## 4H-germanium (P6_3/mmc, hexagonal)
GFN1-xTB (tight binding) results
ΔE relative to P43212: -148.1 meV atom⁻¹

## cristobalite silicon dioxide (P4_12_12, tetragonal)
non-SCC DFTB (tight binding) results
ΔE relative to P43212: 0.00 meV atom⁻¹